Simulation summary

Calculations on an O atom (bonded to 3 Ga; 3.11 Å from the defect) at an O vacancy (charge 0; the missing O was bonded to 3 Ga; nearest metals Ga at 1.3 Å, Ga at 1.7 Å, Ga at 3.0 Å, Ga at 3.2 Å and Ga at 3.3 Å) in Ga2O3 in the amorphous phase with HSE06 on r²SCAN geometries (remark: such values missed their lab check; a learned potential made the glass; includes a lasting rearrangement of the glass) yield a C_Q(¹⁷O) of 5.98 MHz.
With LAK on r²SCAN geometries, we obtain for an O atom (bonded to 1 In, 1 Ga and 1 Zn; 3.30 Å from the defect) at an O vacancy holding two H (charge +2; as one H on metal and a hydroxyl; the missing O was bonded to 1 In, 1 Ga and 2 Zn; nearest metals Zn at 1.8 Å, Zn at 2.0 Å, Ga at 2.2 Å, In at 2.9 Å and Zn at 3.3 Å) in amorphous oxide with a metal composition of In:Ga:Zn = 2:1:2 (remark: such values missed their lab check; a learned potential made the glass) a C_Q(¹⁷O) of 4.00 MHz.
Calculations on an O atom (bonded to 2 In and 1 Ga at 1.82 to 2.16 Å) in amorphous InGaZnO4 of low density (4.75 g/cm³) (defect-free, quenched sample 7) with HSE06 on r²SCAN geometries (remark: such values missed their lab check; a learned potential made the glass) yield a C_Q(¹⁷O) of 5.16 MHz.
Calculations on an O atom (bonded to 1 In and 2 Ga; 3.69 Å from the defect) at interstitial H (charge -1; as a hydroxyl; nearest metals Ga at 2.4 Å, Ga at 2.5 Å, Ga at 2.9 Å, In at 3.1 Å and Ga at 3.3 Å) in amorphous oxide with a metal composition of In:Ga:Zn = 1:4:1 with LAK on r²SCAN geometries (remark: such values missed their lab check; a learned potential made the glass; metals trap two of the electrons, and in HSE06 such forms are almost never as stable as charge +1) yield a C_Q(¹⁷O) of 5.03 MHz.
Calculations on an O atom (bonded to 2 In and 1 Ga; 3.84 Å from the defect) at interstitial H (charge -1; as a hydroxyl; nearest metals Ga at 2.4 Å, Ga at 2.5 Å, In at 2.6 Å, Zn at 3.0 Å and In at 3.1 Å) in amorphous oxide with a metal composition of In:Ga:Zn = 5:1:3 with LAK on r²SCAN geometries (remark: such values missed their lab check; a learned potential made the glass; it may ionize in a larger cell; metals trap two of the electrons, and in HSE06 such forms are almost never as stable as charge +1; includes a lasting rearrangement of the glass) yield a C_Q(¹⁷O) of 5.01 MHz.
Calculations on an O atom (bonded to 3 In; to 4 In without the defect; 3.43 Å from the defect) at an O vacancy (charge 0; the missing O was bonded to 1 In and 2 Ga; nearest metals Ga at 1.5 Å, In at 1.9 Å, Ga at 2.4 Å, Ga at 2.7 Å and Ga at 3.5 Å) in a-In-Ga-O (cation ratio In:Ga = 3:1) with r2SCAN (remark: such values missed their lab check; a learned potential made the glass) yield a C_Q(¹⁷O) of 2.99 MHz and an EFG asymmetry parameter η of 0.14.
With HSE06 on r²SCAN geometries, we obtain for an O atom (bonded to 1 Ga and 3 Zn; 2.85 Å from the defect) at an O vacancy holding two H (charge +2; as one H on metal and a hydroxyl; the missing O was bonded to 2 Ga and 1 Zn; nearest metals Ga at 1.4 Å, Zn at 1.9 Å, Ga at 2.3 Å, Zn at 3.6 Å and Zn at 3.6 Å) in a-Ga-Zn-O (cation ratio Ga:Zn = 1:5) (remark: such values missed their lab check; a learned potential made the glass; includes a lasting rearrangement of the glass) a C_Q(¹⁷O) of 3.99 MHz.
With LAK on r²SCAN geometries, we obtain for an O atom (bonded to 1 In and 2 Ga; to 2 In and 2 Ga without the defect; 2.80 Å from the defect) at interstitial H (charge -1; as H on metal; nearest metals In at 1.7 Å, Zn at 1.9 Å, Ga at 2.3 Å, Ga at 2.9 Å and In at 3.3 Å) in amorphous oxide with a metal composition of In:Ga:Zn = 1:3:2 (remark: such values missed their lab check; a learned potential made the glass; usually not the lowest form at this charge) a C_Q(¹⁷O) of 5.23 MHz.
With r2SCAN, we obtain for an O atom (bonded to 3 In and 1 Ga; 2.51 Å from the defect) at interstitial H (charge +1; as a hydroxyl; nearest metals Ga at 2.4 Å, In at 2.6 Å, In at 2.9 Å, In at 2.9 Å and In at 3.1 Å) in amorphous In-Ga-Zn oxide (In:Ga:Zn = 3:2:1) (remark: such values missed their lab check; a learned potential made the glass; includes a lasting rearrangement of the glass) a C_Q(¹⁷O) of 2.29 MHz and an EFG asymmetry parameter η of 0.63.
With LAK on r²SCAN geometries, we obtain for an O atom (bonded to 2 In and 1 Zn; 3.96 Å from the defect) at interstitial H (charge +1; as a hydroxyl; nearest metals Zn at 2.4 Å, Ga at 2.5 Å, In at 2.7 Å, Zn at 2.8 Å and Ga at 3.1 Å) in amorphous oxide with a metal composition of In:Ga:Zn = 2:1:1 (remark: such values missed their lab check; a learned potential made the glass; the sign means little, as η is near 1) a C_Q(¹⁷O) of -2.55 MHz.
With HSE06 on r²SCAN geometries, we obtain for an O atom (bonded to 4 In; 2.47 Å from the defect) at an O vacancy holding two H (charge 0; as two H on metals; the missing O was bonded to 3 In and 1 Zn; nearest metals Zn at 1.9 Å, In at 2.1 Å, In at 2.2 Å, In at 2.7 Å and Zn at 3.2 Å) in a-In-Zn-O (cation ratio In:Zn = 1:1) (remark: such values missed their lab check; a learned potential made the glass) a C_Q(¹⁷O) of 4.43 MHz.
Calculations on an O atom (bonded to 2 In and 2 Zn; 3.05 Å from the defect) at an O vacancy (charge +2; the missing O was bonded to 1 In, 1 Ga and 1 Zn; nearest metals In at 2.2 Å, Zn at 2.3 Å, Ga at 2.8 Å, Zn at 3.1 Å and Zn at 3.4 Å) in amorphous oxide with a metal composition of In:Ga:Zn = 1:1:4 with LAK on r²SCAN geometries (remark: such values missed their lab check; a learned potential made the glass) yield a C_Q(¹⁷O) of 2.12 MHz.
Calculations on an O atom (bonded to 3 In and 1 Ga at 1.88 to 2.35 Å) (the lower in coupling of 2 such) in a-In-Ga-O (cation ratio In:Ga = 2:1) (quenched, defect-free, sample ID 2) with HSE06 on r²SCAN geometries (remark: such values missed their lab check; a learned potential made the glass) yield a C_Q(¹⁷O) of -1.74 MHz.
Calculations on an O atom (bonded to 2 Ga and 1 Zn at 1.79 to 1.96 Å) in a-Ga-Zn-O (cation ratio Ga:Zn = 2:1) (quenched, defect-free, sample ID 1) with r2SCAN (remark: such values missed their lab check; a learned potential made the glass) yield a C_Q(¹⁷O) of 5.86 MHz and an EFG asymmetry parameter η of 0.56.
Calculations on an O atom (bonded to 4 In; 3.43 Å from the defect) at an O vacancy (charge 0; the missing O was bonded to 3 In; nearest metals In at 1.8 Å, In at 1.8 Å, In at 2.5 Å, In at 3.4 Å and In at 3.7 Å) in amorphous In2O3 with r2SCAN (remark: such values missed their lab check; a learned potential made the glass) yield a C_Q(¹⁷O) of -2.86 MHz and an EFG asymmetry parameter η of 0.33.
With LAK on r²SCAN geometries, we obtain for an O atom (bonded to 2 In and 2 Ga; 3.70 Å from the defect) at interstitial H (charge -1; as H on metal; nearest metals Ga at 1.8 Å, In at 2.0 Å, In at 2.7 Å, In at 3.1 Å and In at 3.4 Å) in a-In-Ga-O (cation ratio In:Ga = 1:1) (remark: such values missed their lab check; a learned potential made the glass; usually not the lowest form at this charge; includes a lasting rearrangement of the glass) a C_Q(¹⁷O) of 2.27 MHz.
With r2SCAN, we obtain for an O atom (bonded to 2 In and 2 Zn at 1.93 to 2.37 Å) in amorphous oxide with a metal composition of In:Ga:Zn = 4:1:1 (quenched, defect-free, sample ID 1) (remark: such values missed their lab check; a learned potential made the glass) a C_Q(¹⁷O) of -1.54 MHz and an EFG asymmetry parameter η of 0.46.
Calculations on an O atom (bonded to 3 In and 1 Zn at 2.12 to 2.34 Å) in amorphous In-Ga-Zn oxide (In:Ga:Zn = 2:2:1) (defect-free, quenched sample 2) with r2SCAN (remark: such values missed their lab check; a learned potential made the glass) yield a C_Q(¹⁷O) of -2.63 MHz and an EFG asymmetry parameter η of 0.21.
Calculations on an O atom (bonded to 2 In and 1 Zn; 3.41 Å from the defect) at interstitial H (charge +1; as a hydroxyl; nearest metals Ga at 2.5 Å, Zn at 2.6 Å, In at 2.7 Å, In at 2.9 Å and In at 3.1 Å) in amorphous In-Ga-Zn oxide (In:Ga:Zn = 3:1:1) with LAK on r²SCAN geometries (remark: such values missed their lab check; a learned potential made the glass) yield a C_Q(¹⁷O) of 4.13 MHz.
With HSE06 on r²SCAN geometries, we obtain for an O atom (bonded to 3 In and 1 Zn at 1.98 to 2.15 Å) in amorphous In-Zn oxide (In:Zn = 1:2) (defect-free, quenched sample 1) (remark: such values missed their lab check; a learned potential made the glass) a C_Q(¹⁷O) of 1.79 MHz.
With r2SCAN, we obtain for an O atom (bonded to 1 In and 3 Zn; 2.81 Å from the defect) at interstitial H (charge -1; as a hydroxyl; nearest metals Zn at 2.3 Å, Zn at 2.3 Å, Zn at 2.4 Å, Zn at 2.5 Å and Zn at 2.7 Å) in a-In-Zn-O (cation ratio In:Zn = 1:3) (remark: such values missed their lab check; a learned potential made the glass; it may ionize in a larger cell; metals trap two of the electrons, and in HSE06 such forms are almost never as stable as charge +1; includes a lasting rearrangement of the glass; the sign means little, as η is near 1) a C_Q(¹⁷O) of -2.80 MHz and an EFG asymmetry parameter η of 0.94.
Calculations on an O atom (bonded to 1 In and 3 Zn at 1.93 to 2.11 Å) in amorphous oxide with a metal composition of In:Ga:Zn = 1:1:2 (quenched, defect-free, sample ID 6) with HSE06 on r²SCAN geometries (remark: such values missed their lab check; a learned potential made the glass) yield a C_Q(¹⁷O) of -2.71 MHz.
Calculations on an O atom (bonded to 4 Zn at 1.95 to 2.10 Å) in a-In-Zn-O (cation ratio In:Zn = 1:5) (quenched, defect-free, sample ID 2) with HSE06 on r²SCAN geometries (remark: such values missed their lab check; a learned potential made the glass) yield a C_Q(¹⁷O) of -1.71 MHz.
Calculations on an O atom (bonded to 4 In; 2.98 Å from the defect) at interstitial H (charge -1; as a hydroxyl; nearest metals In at 2.3 Å, In at 2.4 Å, In at 2.4 Å, In at 2.8 Å and In at 2.9 Å) in amorphous In-Ga-Zn oxide (In:Ga:Zn = 3:1:2) with LAK on r²SCAN geometries (remark: such values missed their lab check; a learned potential made the glass; it may ionize in a larger cell; metals trap two of the electrons, and in HSE06 such forms are almost never as stable as charge +1) yield a C_Q(¹⁷O) of 1.92 MHz.
Calculations on an O atom (bonded to 3 In; 2.97 Å from the defect) at an O vacancy holding one H (charge +1; as H on metal; the missing O was bonded to 3 In; nearest metals In at 2.1 Å, In at 2.3 Å, In at 2.5 Å, In at 3.1 Å and In at 3.2 Å) in a-In-Zn-O (cation ratio In:Zn = 5:1) with LAK on r²SCAN geometries (remark: such values missed their lab check; a learned potential made the glass) yield a C_Q(¹⁷O) of 3.89 MHz.